{"formula": "hexagonal La2O3", "case": "substitutional Si on the La site adjacent to an O interstitial, in its lowest form at each charge", "xc": "DFT-r2SCAN", "remark": "the pair may not be bound; not checked against measurements", "transition level above valence band (+1/-1) [eV]": 0.84, "pressure coefficient of the transition level's height above the valence band (+1/-1) [meV/GPa]": -9, "pressure coefficient of the transition level's depth below the conduction band (+1/-1) [meV/GPa]": 11}
{"formula": "Cl on O's site in free-standing monolayer BiOCl", "xc": "DFT-HSE06", "remark": "the same atoms are lower as another defect; such values missed their lab check", "transition level above valence band (+1/0) [eV]": 3.05, "transition level below conduction band (+1/0) [eV]": 0.72, "transition level relative to the vacuum level (+1/0) [eV]": -5.13, "transition level above valence band (0/-1) [eV]": 3.60, "transition level below conduction band (0/-1) [eV]": 0.17, "transition level relative to the vacuum level (0/-1) [eV]": -4.58}
{"formula": "c-In2O3", "case": "substitutional vanadium on the In site, on the In site with 6 O neighbours at a mean 2.19 Å, net spin 1 μB at charge +1 and 2 μB at charge 0", "xc": "HISS", "remark": "this method missed its lab check", "transition level above valence band (+1/0) [eV]": 2.37, "transition level below conduction band (+1/0) [eV]": 1.18}
{"formula": "zinc-blende GaAs", "sg": "F-43m", "case": "Hf on Ga's site, net spin 0 μB at charge +1 and 1 μB at charge 0", "xc": "DFT-r2SCAN", "remark": "one charge would lose its carrier to a band; this method missed its lab check", "transition level above valence band (+1/0) [eV]": 1.08, "transition level below conduction band (+1/0) [eV]": -0.13}
{"formula": "wurtzite AlN", "sg": "P63mc", "case": "Re on Al's site", "xc": "G0W0 from r²SCAN + r²SCAN relaxation energies", "remark": "spin-orbit coupling matters here, and is left out; less sure for a partly filled d or f shell; a charge may not be stable; an unsure finite-size correction; the host's gap may be too narrow; not converged with the cell's size; not checked against measurements", "transition level above valence band (+4/+3) [eV]": 0.31}
{"formula": "α-quartz SiO2", "case": "substitutional S on the O site", "xc": "DFT-HSE06", "remark": "the host's gap may be too narrow", "transition level above valence band (+1/0) [eV]": 1.55, "transition level below conduction band (+1/0) [eV]": 6.28}
{"formula": "cubic diamond (C)", "case": "monovacancy, in its lowest form at each charge", "xc": "DFT-r2SCAN", "remark": "the spin is unsure", "transition level above valence band (+1/0) [eV]": 0.35, "pressure coefficient of the transition level's height above the valence band (+1/0) [meV/GPa]": 0, "pressure coefficient of the transition level's depth below the conduction band (+1/0) [meV/GPa]": 5}
{"formula": "interstitial O in amorphous In-Ga oxide (In:Ga = 3:1)", "case": "at a site where it rests at charge 0 as a peroxide ion, with O bonded to In at 2.09 Å, In at 2.23 Å, and O bonded to In at 2.20 Å, In at 2.22 Å", "xc": "DFT-r2SCAN", "remark": "a learned potential made the glass; not checked against measurements, and a related check on crystals missed; one site in one model", "transition level above valence band (0/-2) [eV]": 0.85}
{"formula": "substitutional P at one Se site next to a vacant Se site in the same Se plane of freestanding single-layer 2H-WSe2", "xc": "DFT-HSE06", "remark": "such values missed their lab check", "transition level above valence band (0/-1) [eV]": 0.64, "transition level below conduction band (0/-1) [eV]": 1.43, "transition level relative to the vacuum level (0/-1) [eV]": -4.83}
{"formula": "monoclinic As2Se3", "sg": "P21/c", "case": "interstitial Ta", "xc": "DD-RSH-CAM", "remark": "a lower state may be missing; spin-orbit coupling matters here, and is left out; less sure for a partly filled d or f shell; a charge may not be stable; this method missed its lab check", "transition level above valence band (-1/-2) [eV]": 2.14, "transition level below conduction band (-1/-2) [eV]": 0.04}
{"formula": "Nb_Zr point defect in suspended monolayer 1T-ZrSe2", "xc": "dielectric-dependent range-separated hybrid r²SCAN", "remark": "such values missed their lab check", "transition level above valence band (+1/0) [eV]": 0.82, "transition level below conduction band (+1/0) [eV]": 1.00, "transition level relative to the vacuum level (+1/0) [eV]": -5.68, "transition level above valence band (0/-1) [eV]": 1.25, "transition level below conduction band (0/-1) [eV]": 0.57, "transition level relative to the vacuum level (0/-1) [eV]": -5.25}
{"formula": "HfO2", "sg": "Pca21", "case": "C on O's site next to a vacancy of O, in its lowest form at each charge", "xc": "DD-r²SCAN", "remark": "its two charges lie on unlike sites or axes; not checked against measurements", "transition level above valence band (-2/-4) [eV]": 6.10, "pressure coefficient of the transition level's height above the valence band (-2/-4) [meV/GPa]": 16, "pressure coefficient of the transition level's depth below the conduction band (-2/-4) [meV/GPa]": -5}
{"formula": "rutile GeO2", "sg": "P42/mnm", "case": "substitutional F on the O site adjacent to the O vacancy, in its lowest form at each charge", "xc": "DFT-r2SCAN", "remark": "the pair may not be bound; its two charges lie on unlike sites or axes; not checked against measurements", "transition level above valence band (+3/+1) [eV]": 1.19, "pressure coefficient of the transition level's height above the valence band (+3/+1) [meV/GPa]": -7, "pressure coefficient of the transition level's depth below the conduction band (+3/+1) [meV/GPa]": 58}
{"formula": "isolated Sn adatom on an unsupported SnO monolayer", "xc": "dielectric-dependent range-separated hybrid r²SCAN", "remark": "the defect holds the carrier little better than the perfect sheet does; such values missed their lab check", "transition level above valence band (+2/+1) [eV]": 0.82, "transition level below conduction band (+2/+1) [eV]": 4.80, "transition level relative to the vacuum level (+2/+1) [eV]": -6.24}
{"formula": "N dopant at the O site of amorphous In-Ga-O with cation ratio In:Ga = 1:5", "case": "at an O site originally bonded to Ga at 1.83 Å, Ga at 1.95 Å, Ga at 1.95 Å", "xc": "DFT-HSE06", "remark": "a learned potential made the glass; not checked against measurements, and a related check on crystals missed; one site in one model", "transition level above valence band (+1/-1) [eV]": 2.37}
{"formula": "ferroelectric LiTaO3", "case": "interstitial H", "xc": "DFT-HSE06", "remark": "a lower state may be missing; the host's gap is unsure", "transition level above valence band (+1/-1) [eV]": 4.71, "transition level below conduction band (+1/-1) [eV]": 0.78}
{"formula": "Si-I", "case": "substitutional Sb atom adjacent to interstitial Cl, net spin 0 μB at charge +2 and 1 μB at charge +1", "xc": "HISS", "remark": "one charge is never the lowest (negative U); the pair isn't bound at some charges; this method missed its lab check", "transition level above valence band (+2/+1) [eV]": 0.94, "transition level below conduction band (+2/+1) [eV]": 0.48}
{"formula": "InGaZnO4", "sg": "P2/m", "case": "substitutional Li on the Zn site adjacent to substitutional N on the O site, with its cations ordered, in its lowest form at each charge", "xc": "DD-r²SCAN", "remark": "its two charges lie on unlike sites or axes; not checked against measurements", "transition level above valence band (+3/-1) [eV]": 1.71, "pressure coefficient of the transition level's height above the valence band (+3/-1) [meV/GPa]": -21, "pressure coefficient of the transition level's depth below the conduction band (+3/-1) [meV/GPa]": 44}
{"formula": "h-BN", "sg": "P63/mmc", "case": "substitutional Ce on the B site", "xc": "DD-RSH-CAM", "remark": "less sure for a partly filled d or f shell; not checked against measurements", "transition level above valence band (+1/0) [eV]": 2.69, "transition level below conduction band (+1/0) [eV]": 4.04, "transition level above valence band (0/-1) [eV]": 5.74, "transition level below conduction band (0/-1) [eV]": 0.99, "transition level above valence band (-1/-2) [eV]": 6.34, "transition level below conduction band (-1/-2) [eV]": 0.39}
{"formula": "α-Al2O3", "sg": "R-3c", "case": "interstitial Ru, net spin 1 μB at charge -1 and 0 μB at charge -2", "xc": "DFT-HSE06", "remark": "one charge is never the lowest (negative U)", "transition level above valence band (-1/-2) [eV]": 6.44, "transition level below conduction band (-1/-2) [eV]": 1.67}
{"formula": "CuAu-I GaAlAs2", "case": "substitutional Te on the As site, an ordered alloy", "xc": "HSE06 + a hydrogenic model with r²SCAN's band mass", "remark": "not converged with the cell's size; this method missed its lab check", "transition level above valence band (+1/0) [eV]": 1.83, "transition level below conduction band (+1/0) [eV]": 0.02}
{"formula": "Si on Mo's site in free-standing monolayer 2H-MoSe2", "xc": "DFT-HSE06", "remark": "such values missed their lab check", "transition level above valence band (0/-1) [eV]": 1.11, "transition level below conduction band (0/-1) [eV]": 0.86, "transition level relative to the vacuum level (0/-1) [eV]": -4.61}
{"formula": "hafnon (HfSiO4)", "case": "interstitial P", "xc": "G0W0 from r²SCAN + r²SCAN relaxation energies", "remark": "a lower state may be missing; the host's gap may be too narrow; not converged with the cell's size; not checked against measurements", "transition level above valence band (-1/-3) [eV]": 5.78}
{"formula": "wurtzite GaN", "case": "gallium–nitrogen divacancy, net spin 1 μB at charge +1 and 0 μB at charge 0", "xc": "HISS", "remark": "this method missed its lab check", "transition level above valence band (+1/0) [eV]": 1.67, "transition level below conduction band (+1/0) [eV]": 2.39}
{"formula": "N on Sb's site in free-standing monolayer antimonene (buckled honeycomb)", "xc": "r²SCAN+rVV10 with spin–orbit coupling", "remark": "depends on the cell's size; such values missed their lab check", "transition level above valence band (0/-1) [eV]": 1.29, "transition level below conduction band (0/-1) [eV]": -0.06, "transition level relative to the vacuum level (0/-1) [eV]": -3.51}
{"formula": "tetragonal BaTiO3", "sg": "P4mm", "case": "As on Ba's site", "xc": "DFT-HSE06", "remark": "the perfect host is probably unstable at 0 K; the host's gap is unsure", "transition level above valence band (+2/+1) [eV]": 0.69, "transition level below conduction band (+2/+1) [eV]": 2.68}
{"formula": "an extra Cu atom in amorphous Al3O3N", "case": "mean over cells' lowest sites", "xc": "r²SCAN+rVV10 on r²SCAN geometries", "remark": "not checked against measurements; a learned potential made the glass; a charge between them is left out, as it didn't stay on the guest", "transition level above valence band (+1/-1) [eV]": 3.04}
{"formula": "intra-sublayer Se divacancy in free-standing 1T-phase monolayer SnSe2", "xc": "DFT-HSE06", "remark": "depends on the cell's size; such values missed their lab check", "transition level above valence band (+1/0) [eV]": 1.01, "transition level below conduction band (+1/0) [eV]": 0.52, "transition level relative to the vacuum level (+1/0) [eV]": -5.57}
{"formula": "rhombohedral AlF3", "case": "interstitial B", "xc": "G0W0 from r²SCAN + r²SCAN relaxation energies", "remark": "a lower state may be missing; the host's gap may be too narrow; not converged with the cell's size; not checked against measurements", "transition level above valence band (0/-1) [eV]": 10.08}
{"formula": "rhombohedral MoS2", "case": "substitutional Sb on the S site, on the 3a site with 3 Mo neighbours at a mean 2.40 Å", "xc": "DD-RSH-CAM", "remark": "may be too deep; this method missed its lab check", "transition level above valence band (0/-1) [eV]": 0.12, "transition level below conduction band (0/-1) [eV]": 1.26}
{"formula": "cubic SrTiO3", "sg": "Pm-3m", "case": "Cu on Ti's site", "xc": "r²SCAN with HSE06 band edges", "remark": "less sure for a partly filled d or f shell; the host's gap is unsure; this method missed its lab check", "transition level above valence band (-1/-2) [eV]": 1.81, "transition level below conduction band (-1/-2) [eV]": 1.52, "transition level above valence band (-2/-3) [eV]": 3.02, "transition level below conduction band (-2/-3) [eV]": 0.31}
{"formula": "Os_Mo in free-standing monolayer 2H-MoTe2", "xc": "r²SCAN+rVV10 with spin–orbit coupling", "remark": "such values missed their lab check", "transition level above valence band (+2/+1) [eV]": -0.37, "transition level below conduction band (+2/+1) [eV]": 1.40, "transition level relative to the vacuum level (+2/+1) [eV]": -5.31, "transition level above valence band (+1/0) [eV]": 0.28, "transition level below conduction band (+1/0) [eV]": 0.76, "transition level relative to the vacuum level (+1/0) [eV]": -4.67}